Computed values

According to ωB97M-V//ωB97X-D3(BJ), gaseous Ru(OAc) (name: (acetato)ruthenium) has a ΔE_relax (cation, neutral geometry → cation geometry) of -0.58 eV.
According to ωB97M-V//ωB97X-D3(BJ), gaseous ReBr3 (name: rhenium tribromide) has a ΔE_relax (cation, neutral geometry → cation geometry) of -0.55 eV and an anion relaxation energy (E_relaxed − E_neutral geometry) of -0.36 eV.